Calculated properties

diamond (C), interstitial Li (Liᵢ) by r²SCAN with HSE06 band edges (remark: the carriers may be the host's own; a lower state may be missing; a further charge may be stable) => highest stable charge state 1 e, q_min (lowest stable charge state) 0.00 e
B-Ta₂O₅, Sn replacing Ta (Sn_Ta) by r²SCAN with HSE06 band edges (remark: a further charge may be stable; this method missed its lab check) => highest stable charge state 0.00 e, q_min (lowest stable charge state) -1 e